HCl-adsorbed aminated monoclinic HfO₂(001) (7.6 HCl/nm² on a surface with 3.8 bridging NH₂/nm² and 3.8 bridging OH/nm²), 1.05 nm² supercell | r²SCAN+rVV10 (remark: a rebuilt layer, which a real surface needn't reach; from a provisional projection; the starting surface has a lower form) | mean ICOHP in the starting surface of the oxygen–hafnium back bonds that remain intact, surface O subsequently bonded to 1 added H -6.40 eV | mean ICOHP of the intact O–Hf back bonds after modification, for surface O bonded to 1 added H -4.27 eV